Calculated properties

When a (001)-oriented surface of tetragonal Lu2Ge2O7 is calculated with DFT (r2SCAN), the surface energy is 1.20 J/m^2.
When NaTiVN3 (space group Pc, #7) is calculated with DFT (r2SCAN), the maximum local magnetic moment is 0.60 Bohr magnetons, the net magnetization is 0.00 T and the FM stabilisation energy against the most favourable competing order is -13 meV per magnetic atom.